{"formula": "orthorhombic ZrTiZnN", "sg": "Cmcm", "case": "(001) slab", "xc": "DFT (r2SCAN)", "work function [eV]": 3.73}
{"formula": "rhombohedral LiFe6Ge4", "sg": "R-3m", "case": "(01-12) slab", "xc": "DFT (r2SCAN)", "work function [eV]": 4.16}
{"formula": "Ti4CN2", "sg": "Cmcm", "case": "(023) surface", "xc": "DFT (r2SCAN)", "work function [eV]": 3.58}
{"formula": "orthorhombic Ti5Rh", "sg": "Cmcm", "case": "(101) slab", "xc": "DFT (r2SCAN)", "work function [eV]": 3.96}
{"formula": "monoclinic Fe6Ga", "sg": "C2/m", "case": "(31-1) slab", "xc": "DFT (r2SCAN)", "work function [eV]": 3.82}
{"formula": "tetragonal SrIr4B4", "sg": "P4_2/n", "case": "(130) slab", "xc": "DFT (PBEsol)", "work function [eV]": 4.42}
{"formula": "Nb4VS8", "sg": "P63/mmc", "case": "(0001) surface", "xc": "r²SCAN+rVV10", "work function [eV]": 4.34}
{"formula": "orthorhombic Ti5Sb", "sg": "Cmmm", "case": "(131) slab", "xc": "DFT (r2SCAN)", "work function [eV]": 4.11}
{"formula": "Fe2Co5", "sg": "C2/m", "case": "(31-1) surface", "xc": "DFT (r2SCAN)", "work function [eV]": 4.85}
{"formula": "r-TiAl2", "case": "(118) slab", "xc": "DFT (r2SCAN)", "work function [eV]": 4.34}
{"formula": "MnGa4", "sg": "Im-3m", "case": "(411) surface", "xc": "DFT (r2SCAN)", "work function [eV]": 4.18}
{"formula": "V7W2Mo2", "sg": "C2/m", "case": "(51-1) surface", "xc": "DFT (r2SCAN)", "work function [eV]": 4.75}
{"formula": "CaCu5-type LaNi5", "sg": "P6/mmm", "case": "(30-31) surface", "xc": "DFT (r2SCAN)", "work function [eV]": 3.73, "observed": "LaNi5 (phase not stated): work function = 3.47 eV (1200 to 1450 K, thermionic, at maximum emission current, thermionic emission)"}
{"formula": "tetragonal Nb4CoSi", "sg": "P4/mcc", "case": "(211) slab, non-spin-polarized", "xc": "DFT (PBEsol)", "work function [eV]": 4.36}
{"formula": "cubic Mn23C6", "sg": "Fm-3m", "case": "(111) slab", "xc": "DFT (r2SCAN)", "work function [eV]": 4.07}
{"formula": "triclinic Cu13Ga2", "sg": "P-1", "case": "(03-1) slab", "xc": "DFT (r2SCAN)", "work function [eV]": 4.84}